Simulation summary

CdMgSeTe2Zn [C2, no. 5] / HISS / theoretical E_g (direct): 2.472 eV
ordered Mg0.8Zn0.2Se [R3m, no. 160] / HISS / theoretical E_g (direct): 3.410 eV